{"compound": "dissociative ionization channel e⁻ + FNO2 → FNO⁺ + O + 2e⁻ (gas phase, cation as an ion–neutral complex)", "method": "r2SCAN-D4//ωB97X-D3(BJ)", "remark": "not checked against measurements", "thermochemical threshold energy at 0 K [eV]": 15.51}
{"compound": "gas-phase dissociative electron attachment e⁻ + WOF4(OMe2) → WOF3(OMe2)⁻ (as loosely held pieces) + F", "method": "PBE0-D3(BJ)//ωB97X-D3(BJ)", "remark": "not checked against measurements; a ground state's spin is unsure", "thermochemical threshold energy at 0 K [eV]": 3.57}
{"compound": "the gas-phase ion-pair formation e⁻ + SeH(OiPr) → SeH⁻ + OiPr⁺ (rearranged) + e⁻", "method": "r2SCAN-D4//ωB97X-D3(BJ)", "remark": "not checked against measurements", "thermochemical threshold energy at 0 K [eV]": 5.62}
{"compound": "process CH2FCH2F(g) + e⁻ → CH2FCH2(g) + F⁺(g) + 2e⁻", "system": "parent molecule: 1,2-difluoroethane", "method": "B2GP-PLYP-D3(BJ)//ωB97X-D3(BJ)", "remark": "this method's mean absolute error is over its lab check's limit", "thermochemical threshold energy at 0 K [eV]": 22.05}
{"compound": "dissociative ionization of gaseous C6F12O to (CF3)2CFCO⁺ + C2F5 + 2e⁻ by electron impact", "system": "parent molecule: perfluoro(2-methyl-3-pentanone)", "method": "B2GP-PLYP-D3(BJ)//ωB97X-D3(BJ)", "remark": "this method's mean absolute error is over its lab check's limit", "thermochemical threshold energy at 0 K [eV]": 11.62}
{"compound": "gas-phase dissociative ionization e⁻ + SiMe2Et → SiMeEt + CH3⁺ + 2 e⁻", "method": "CCSD(T)//ωB97X-D3(BJ)", "remark": "not checked against measurements", "thermochemical threshold energy at 0 K [eV]": 12.44}
{"compound": "gas-phase dissociative electron attachment e⁻ + W(iPr)Cl5 → W(iPr)Cl4⁻ + Cl", "method": "B2GP-PLYP-D3(BJ)//ωB97X-D3(BJ)", "remark": "not checked against measurements", "thermochemical threshold energy at 0 K [eV]": -0.68}
{"compound": "the gas-phase dissociative electron attachment e⁻ + Ta(iPr)F4 → TaF4 + iPr⁻", "method": "B2GP-PLYP-D3(BJ)//ωB97X-D3(BJ)", "remark": "not checked against measurements", "thermochemical threshold energy at 0 K [eV]": 3.13}
{"compound": "process YBr2(NH2)(g) + e⁻ → YBr(NH2)(g) + Br⁺(g) + 2e⁻", "method": "CCSD(T)//ωB97X-D3(BJ)", "remark": "not checked against measurements", "thermochemical threshold energy at 0 K [eV]": 16.42}
{"compound": "dissociative ionization of gas-phase GaHBr by electron impact to give GaBr⁺ + H + 2e⁻", "method": "r2SCAN-D4//ωB97X-D3(BJ)", "remark": "not checked against measurements", "thermochemical threshold energy at 0 K [eV]": 10.69}
{"compound": "dissociative electron attachment to gas-phase Si(SiCl3)Cl2 yielding Si(SiCl3)Cl⁻ + Cl", "method": "CCSD(T)//ωB97X-D3(BJ)", "remark": "not checked against measurements", "thermochemical threshold energy at 0 K [eV]": 1.06}
{"compound": "reaction GeCl2(OH)(g) + e⁻ → GeCl(OH)(g) + Cl⁻(g)", "method": "r2SCAN-D4//ωB97X-D3(BJ)", "remark": "not checked against measurements", "thermochemical threshold energy at 0 K [eV]": -1.54}